amorphous In-Ga oxide (In:Ga = 1:2), In atom (with a share of the trapped electrons; neighbours O at 2.14, 2.20, 2.28, 2.34, 2.53 and 2.62 Å; nearest metal In at 2.69 Å; 2.66 Å from the defect) at interstitial H (charge -1; as a hydroxyl; nearest metals Ga at 2.4 Å, Ga at 2.6 Å, In at 2.7 Å, Ga at 2.9 Å and In at 2.9 Å) by LAK on r2SCAN geometries (remark: such values missed their lab check, which had only other elements; a learned potential made the glass; metals trap two of the electrons, and in HSE06 such forms are almost never as stable as charge +1; includes a lasting rearrangement of the glass) => indium-115 quadrupolar coupling C_Q -339 MHz, η (EFG) 0.40
a-InGaO (In:Ga = 2:1), In atom (with a share of the trapped electrons; neighbours O at 2.11, 2.14, 2.29, 2.37 and 2.38 Å; nearest metal In at 2.89 Å; 1.94 Å from the defect) at an O vacancy (charge 0; the missing O was bonded to 3 In; nearest metals In at 1.6 Å, In at 1.9 Å, In at 2.3 Å, In at 3.3 Å and In at 3.5 Å) by HSE06 on r2SCAN geometries (remark: such values missed their lab check, which had only other elements; a learned potential made the glass) => indium-115 quadrupolar coupling C_Q 300 MHz, η (EFG) 0.61